Compound  Symmetry  System  Functional  Remark  Binding energy (positive for attraction) [eV]
Mo  Im-3m, no. 229  B-H interstitial pair, supercell: 108 sites, separation: 2.51 Å, shared host neighbors: 2, Mo neighbors: 6 for B, 4 for H  PBEsol on rescaled r2SCAN geometries  not checked against measurements  0.072